Computed values

r2SCAN+rVV10 run on C6H16Cl2GeN8 in C2/c finished: 4s orbital population per Ge atom (occupied states) = 1.0, occupied Ge 4s band centre relative to the VBM = -8.96 eV, 4p orbital population per Ge atom (occupied states) = 1.4, occupied Ge 4p band centre relative to the VBM = -4.99 eV, 2p orbital population per C atom (occupied states) = 3.1, occupied C 2p band centre relative to the VBM = -4.81 eV
DFT (r2SCAN) run on Zn9Pt4Ti11 in Cmmm finished: 3d orbital population per Ti atom (occupied states) = 3.1, normalized first moment of the occupied Ti 3d projected density of states about EF = -1.79 eV, 5d orbital population per Pt atom (occupied states) = 8.9, normalized first moment of the occupied Pt 5d projected density of states about EF = -4.50 eV, 3d orbital population per Zn atom (occupied states) = 9.9, normalized first moment of the occupied Zn 3d projected density of states about EF = -7.34 eV
r2SCAN+U run on layered double perovskite SnCuLa2O6 finished: 5d orbital population per La atom (occupied states) = 1.1, occupied La 5d band centre relative to the VBM = -2.79 eV, 4f orbital population per La atom (occupied states) = 0.2, occupied La 4f band centre relative to the VBM = -1.90 eV, 3d orbital population per Cu atom (occupied states) = 9.2, occupied Cu 3d band centre relative to the VBM = -3.29 eV
DFT (r2SCAN) run on NiLaB4 in I4/mmm finished: 5d orbital population per La atom (occupied states) = 2.0, normalized first moment of the occupied La 5d projected density of states about EF = -3.90 eV, 4f orbital population per La atom (occupied states) = 0.2, normalized first moment of the occupied La 4f projected density of states about EF = -2.52 eV, 3d orbital population per Ni atom (occupied states) = 8.6, normalized first moment of the occupied Ni 3d projected density of states about EF = -2.55 eV
DFT (r2SCAN) run on ordered Sc3PSe0.5S1.5 in C2/m finished: 3p orbital population per S atom (occupied states) = 4.8, normalized first moment of the occupied S 3p projected density of states about EF = -5.41 eV
DFT (r2SCAN) run on Ti2Ta4Al3C3 in C2/c finished: 2p orbital population per C atom (occupied states) = 3.3, normalized first moment of the occupied C 2p projected density of states about EF = -4.63 eV
DFT (r2SCAN) run on CrTiGe in P-62m finished: 4p orbital population per Ge atom (occupied states) = 3.2, normalized first moment of the occupied Ge 4p projected density of states about EF = -3.33 eV
DFT (r2SCAN) run on In4CoSr in Pmma finished: 3d orbital population per Co atom (occupied states) = 8.0, normalized first moment of the occupied Co 3d projected density of states about EF = -1.37 eV, 5s orbital population per In atom (occupied states) = 1.2, normalized first moment of the occupied In 5s projected density of states about EF = -5.40 eV, 5p orbital population per In atom (occupied states) = 2.2, normalized first moment of the occupied In 5p projected density of states about EF = -2.91 eV
DFT (r2SCAN) run on Bi2ClF5 in Immm finished: 2p orbital population per F atom (occupied states) = 5.6, occupied F 2p band centre relative to the VBM = -2.97 eV
DFT (r2SCAN) run on RuY2La in Pnma finished: 4d orbital population per Ru atom (occupied states) = 7.4, normalized first moment of the occupied Ru 4d projected density of states about EF = -2.14 eV
r2SCAN+rVV10 run on Pd2KSe3 in R-3m finished: 3p orbital population per K atom (occupied states) = 6.0, occupied K 3p band centre relative to the VBM = -13.80 eV, 4d orbital population per Pd atom (occupied states) = 8.9, occupied Pd 4d band centre relative to the VBM = -2.62 eV, 4p orbital population per Se atom (occupied states) = 4.5, occupied Se 4p band centre relative to the VBM = -2.59 eV
r2SCAN+rVV10 run on C6H15N3O7 in C2/c finished: 2p orbital population per C atom (occupied states) = 2.6, occupied C 2p band centre relative to the VBM = -4.97 eV, 1s orbital population per H atom (occupied states) = 0.6, occupied H 1s band centre relative to the VBM = -5.87 eV, 2p orbital population per O atom (occupied states) = 4.6, occupied O 2p band centre relative to the VBM = -3.07 eV
DFT (r2SCAN) run on V2CrNa2Se6 in C2/m finished: 3d orbital population per Cr atom (occupied states) = 4.8, normalized first moment of the occupied Cr 3d projected density of states about EF = -2.18 eV, 3d orbital population per V atom (occupied states) = 3.7, normalized first moment of the occupied V 3d projected density of states about EF = -1.81 eV, 4p orbital population per Se atom (occupied states) = 4.7, normalized first moment of the occupied Se 4p projected density of states about EF = -2.83 eV
DFT (r2SCAN) run on Sc2Rh5B2As in P4/mbm finished: 3d orbital population per Sc atom (occupied states) = 1.7, normalized first moment of the occupied Sc 3d projected density of states about EF = -3.22 eV, 4d orbital population per Rh atom (occupied states) = 8.2, normalized first moment of the occupied Rh 4d projected density of states about EF = -3.50 eV, 2p orbital population per B atom (occupied states) = 2.5, normalized first moment of the occupied B 2p projected density of states about EF = -4.70 eV
r2SCAN+U run on ZnCo3P4O14 in P21/c finished: 3d orbital population per Zn atom (occupied states) = 10, occupied Zn 3d band centre relative to the VBM = -5.29 eV, 3d orbital population per Co atom (occupied states) = 7.2, occupied Co 3d band centre relative to the VBM = -2.47 eV, 3p orbital population per P atom (occupied states) = 1.1, occupied P 3p band centre relative to the VBM = -6.20 eV
DFT (r2SCAN) run on GaAu3La4 in Pmm2 finished: 5d orbital population per La atom (occupied states) = 2.2, normalized first moment of the occupied La 5d projected density of states about EF = -2.09 eV, 4f orbital population per La atom (occupied states) = 0.2, normalized first moment of the occupied La 4f projected density of states about EF = -1.85 eV, 5d orbital population per Au atom (occupied states) = 9.5, normalized first moment of the occupied Au 5d projected density of states about EF = -5.04 eV
r2SCAN+rVV10 run on Ba8P3NCl4 in R-3m finished: 5p orbital population per Ba atom (occupied states) = 6.0, occupied Ba 5p band centre relative to the VBM = -12.82 eV, 3p orbital population per P atom (occupied states) = 4.9, occupied P 3p band centre relative to the VBM = -0.51 eV, 2p orbital population per N atom (occupied states) = 4.8, occupied N 2p band centre relative to the VBM = -0.20 eV
DFT (r2SCAN) run on GdY3Au4 in Pm finished: 5d orbital population per Au atom (occupied states) = 9.5, normalized first moment of the occupied Au 5d projected density of states about EF = -5.21 eV
DFT (r2SCAN) run on Ga2Ir2Si in P-3m1 finished: 3p orbital population per Si atom (occupied states) = 2.6, normalized first moment of the occupied Si 3p projected density of states about EF = -4.99 eV
DFT (r2SCAN) run on Ga2PtLa6 in P-62m finished: 5d orbital population per La atom (occupied states) = 2.2, normalized first moment of the occupied La 5d projected density of states about EF = -1.45 eV, 4f orbital population per La atom (occupied states) = 0.1, normalized first moment of the occupied La 4f projected density of states about EF = -1.15 eV, 5d orbital population per Pt atom (occupied states) = 8.8, normalized first moment of the occupied Pt 5d projected density of states about EF = -3.49 eV
DFT (r2SCAN) run on Nb3Ta2Hf in P4/mmm finished: 5d orbital population per Hf atom (occupied states) = 3.0, normalized first moment of the occupied Hf 5d projected density of states about EF = -1.45 eV, 5d orbital population per Ta atom (occupied states) = 4.0, normalized first moment of the occupied Ta 5d projected density of states about EF = -1.67 eV, 4d orbital population per Nb atom (occupied states) = 4.3, normalized first moment of the occupied Nb 4d projected density of states about EF = -1.64 eV
DFT (r2SCAN) run on CeCs3F7 in Cm finished: 5p orbital population per Cs atom (occupied states) = 5.9, occupied Cs 5p band centre relative to the VBM = -4.46 eV, 5d orbital population per Ce atom (occupied states) = 1.2, occupied Ce 5d band centre relative to the VBM = -1.67 eV, 4f orbital population per Ce atom (occupied states) = 0.8, occupied Ce 4f band centre relative to the VBM = -0.72 eV
DFT (r2SCAN) run on In7Pt3 in Im-3m finished: 5d orbital population per Pt atom (occupied states) = 9.0, normalized first moment of the occupied Pt 5d projected density of states about EF = -3.60 eV, 5s orbital population per In atom (occupied states) = 1.1, normalized first moment of the occupied In 5s projected density of states about EF = -5.49 eV, 5p orbital population per In atom (occupied states) = 1.9, normalized first moment of the occupied In 5p projected density of states about EF = -3.63 eV
r2SCAN+rVV10 run on ULuCsS5 in Cmcm finished: 5p orbital population per Cs atom (occupied states) = 6.0, occupied Cs 5p band centre relative to the VBM = -8.66 eV, 5d orbital population per Lu atom (occupied states) = 1.9, 4f orbital population per Lu atom (occupied states) = 14, occupied Lu 4f band centre relative to the VBM = -4.44 eV, 6d orbital population per U atom (occupied states) = 2.4